DFT results

When B2 MgAg [Pm-3m] ((111) in-plane biaxial strain of +1.5%) is calculated with SevenNet-0 (machine-learned potential) (remark: without LO-TO splitting), the top optical phonon is 182 cm-1.
When AlB3N2P2 [Cm] is calculated with PBE+D3(BJ), the energy of formation is -0.35 eV/atom.
When ZrNbN2 [R-3m] is calculated with DFT-r2SCAN, the density of states within about 0.4 eV of the Fermi level is 0.362 states/eV per atom.
When Ba2CeMoS6 [P4/mmm] is calculated with LAK (remark: doubtful), the net moment is 0.20 μB/atom.
We ran DFT-PBE on ZrP2 [Pnma] (+2% uniaxial strain along [010]) and found that its longest distance from Zr to its first shell of neighbours is 2.813 Å and its mean transverse strain is -0.426 %.
We ran DFT-PBEsol on ThAu2 [P6/mmm] (remark: without LO-TO splitting) and found that its top optical phonon is 146 cm-1.
When TaMoSTe3 [P3m1] (-3.6% [1-100] uniaxial strain, lateral dimensions fixed) is calculated with optB88-vdW, the density of states within about 0.2 eV of the Fermi level is 0.594 states/eV per atom, the energy relative to the unstrained cell is 14.43 meV/atom and the uniaxial stress, positive in tension is -5.107 GPa.
We ran DFT-PBEsol on LiAgTaNbO6 [R3] (+2% [1-100] uniaxial strain, lateral dimensions fixed) (remark: doubtful) and found that its mean electron mass is 1.11 m_e.